Simulation summary

According to DFT (PBEsol), randomly placed Sb atoms on W sites in W [Im-3m] (3.0 per 100 lattice sites) has a smallest nearest-neighbour separation between antimony atoms of 2.96 angstrom, a closest Sb···W contact of 2.71 angstrom and a smallest nearest-neighbour separation between tungsten atoms of 2.62 angstrom.
According to DFT (PBEsol), antimony atoms randomly occupying ruthenium lattice sites in Ru (ruthenium) [P6_3/mmc] (c = 12.0/100 per lattice site) has a smallest nearest-neighbour separation between antimony atoms of 2.83 angstrom, a closest Sb···Ru contact of 2.56 angstrom and a smallest nearest-neighbour separation between ruthenium atoms of 2.50 angstrom.